compound	space group	case	method	remark	axial hyperfine parameter b of ⁹¹Zr (defined by A∥ = a + 2b) [MHz]
monoclinic ZrO2	P21/c	F on O's site next to N on O's site, charge -1, spin 1/2, on the O site with 4 Zr at a mean 2.21 Å and the O site with 3 Zr at a mean 2.09 Å, about C1 symmetry, nucleus: Zr with 6 O at 2.10 to 2.30 Å and 1 F at 2.18 Å, with the most spin	PBEsol on HSE06 geometries	hardly checked against measurements for such a metal; the orbital term is left out, and may be large; the isotropic part lacks core polarization	-8.58